Simulation summary

At the r2SCAN with the coupling to phonons level, CoNi<sub>4</sub>Zn<sub>2</sub>Si<sub>8</sub> (cobalt nickel zinc silicide) in No. 119 (spin-orbit: if heavy) shows a Sommerfeld coefficient γ (r2SCAN, SOC-corrected where applicable) of 13.77 mJ/(mol K²).

According to GGA-PBEsol, Nb2MoSe in P4/nmm has a modulus of rigidity of 49 GPa and a Young's modulus of 124 GPa.

According to r2SCAN+rVV10, 2H-silver gallate has a ΔE<sub>f</sub> of -1.47 eV atom⁻¹.

According to r2SCAN+U, the NaNbSb<sub>2</sub>O<sub>6</sub>(201) surface in No. 205 has a surface energy σ of 0.78 J/m2.

At the r2SCAN+U level, the LiNbO3-type manganese metatitanate(11-20) surface shows a surface energy σ of 1.31 J/m2.

According to HSE06+D3, chalcopyrite cadmium tin diarsenide has a calculated band-gap energy of 0.43 eV. Experimentally, it has a band gap of 0.26 eV (chalcopyrite).

At the HSE level, K<sub>3</sub>ReN<sub>3</sub> (potassium rhenium nitride) in No. 176 shows a calculated smallest direct band-gap energy E<sub>g</sub>,dir of 1.20 eV and a calculated energy gap including spin-orbit interaction of 1.19 eV.

According to r2SCAN+rVV10, CsYO<sub>2</sub> (cesium yttrium oxide) in No. 194 has a ΔE<sub>f</sub> of -2.97 eV atom⁻¹.

At the r²SCAN level, the (02-21) surface plane of TmScO<sub>3</sub> (thulium scandium oxide) in No. 148 shows a surface energy σ of 1.55 J/m2.

According to r2SCAN+rVV10, the (100) surface of CdBe2Te3 in P42/mnm has a surface energy σ of 0.32 J/m2.

According to r2SCAN+rVV10, Li<sub>8</sub>Cu<sub>3</sub>HgGe<sub>4</sub> (lithium copper mercury germanide) in No. 215 has a reflectance difference between polarizations at 633 nm of 0 points and a red-green coordinate a* minus yellow-blue coordinate b* of 50.

At the r2SCAN+rVV10 level, the (100) surface of InSb-IV in Cmcm shows a surface energy σ of 0.50 J/m2.

At the r²SCAN level, ordered Cd<sub>0.4</sub>Zn<sub>0.6</sub>In<sub>0.2</sub>Ga<sub>0.8</sub>AsS in No. 6 shows a net magnetic moment μ of 0.00 μ_B/atom.

According to r²SCAN, La<sub>2</sub>Si<sub>2</sub>O in No. 59 has a net magnetic moment μ of 0.00 μ_B/atom.

At the r2SCAN+rVV10 level, the (401) surface plane of RbAgSe<sub>2</sub> (rubidium silver selenide) in No. 127 shows a surface energy σ of 0.37 J/m2.

According to r2SCAN+D4, MoO(SO<sub>4</sub>) in No. 85 has a calculated band-gap energy of 1.04 eV.